Computed values

- GaO12P4Tl (space group C2/m, no. 12): DFT (r2SCAN) P–O nearest-neighbor distance 1.47 Å, Ga–O nearest-neighbor distance 1.92 Å, Tl–O nearest-neighbor distance 2.81 Å
- Co2NiSi (space group I-4m2): DFT (r2SCAN) occupation n_3d per Co atom 7.9, E_F-referenced center of mass of the occupied Co 3d partial DOS -2.42 eV, occupation n_3d per Ni atom 8.9, E_F-referenced center of mass of the occupied Ni 3d partial DOS -2.49 eV, occupation n_3p per Si atom 3.2, E_F-referenced center of mass of the occupied Si 3p partial DOS -5.07 eV
- BaO12Rh4Sb2 (space group I4/m, no. 87): DFT (r2SCAN) (remark: elastically unstable) 11 component of the elastic stiffness tensor in Voigt notation 101 GPa, 12 component of the elastic stiffness tensor in Voigt notation 197 GPa, 13 component of the elastic stiffness tensor in Voigt notation 91.4 GPa, 33 component of the elastic stiffness tensor in Voigt notation 362 GPa, 44 component of the elastic stiffness tensor in Voigt notation 59.3 GPa, 66 component of the elastic stiffness tensor in Voigt notation 32.4 GPa
- ordered LaIn0.5Al0.5O3 (space group P2_1/c, no. 14): DFT (r2SCAN) conduction-band effective mass 0.67 m_0